Crystal & System & Functional & Remark & Result \\
\hline
amorphous phase of InGaZnO$_4$ (270 K/ps quench) & O atom (bonded to 3 In and 1 Zn at 2.05 to 2.24 Å), melt-quench model no. 8, without defects & LAK on r²SCAN geometries & such values missed their lab check; a learned potential made the glass; the sign means little, as η is near 1 & quadrupole coupling C_Q of ¹⁷O -2.27 MHz \\
amorphous SiO2 with 4.1 OH per nm² & reaction O-H* + Ru(dmbd)(CO)3 → O-Ru(CO)3(dmbd·H)* (Ru(dmbd)(CO)3 = tricarbonyl(2,3-dimethylbutadiene)ruthenium) at a full inhibitor layer of (dimethylamino)trimethylsilane (bound by SiMe3(NMe2) + H* → SiC3H9* + C2H7N; 2.8 per nm²), 1.45 nm² cell, gas at 10 Pa & transition-state theory on r²SCAN+rVV10 & not checked against measurements; a higher saddle may lie on the way; one patch of a glass that a learned potential made; the slab has a lower form; with estimated vibrations & Arrhenius activation energy of the reaction from the adsorbed state (250 °C) 3.58 eV; log10 of the prefactor of the reaction from the adsorbed state in s⁻¹ (250 °C) 11.1; log10 of the rate constant of the reaction from the adsorbed state in s⁻¹ (250 °C) -23.5; log10 of the reverse rate constant in s⁻¹ (250 °C) -3.2; log10 of the reaction probability per collision (250 °C) -37.6 \\